First-principles data

compound & space group & method & ħω_p (largest principal component) [eV] \\
\hline
Ba3 Sn2 & I4/mmm & r2SCAN+rVV10 & 4.22 \\